Simulation summary

| crystal | space group | system | functional | remark | result | experimental value |
|---|---|---|---|---|---|---|
| MnFe2Ni3 | P2/m | - | DFT (PBEsol) | - | net moment 1.47 μB/atom | - |
| GaAl4P2Sb3 | R3m, rhombohedral | - | DFT (PBEsol) | without LO-TO splitting | top optical phonon 424 cm-1 | - |
| InGaAs2 (11-20) surface | P3m1, trigonal | 4.1 Å slab | DFT-LDA | - | calculated band gap 1.67 eV | Ga0.5In0.5As (alloy, F-43m): band gap 0.72 eV (polycrystal, 300 K, direct, n = 5e16 to 2.5e18 cm-3, photoconductivity) |
| LiAgTe (110) surface | F-43m, cubic | 9.2 Å slab | DFT (PBEsol) | - | electron affinity 3.20 eV | - |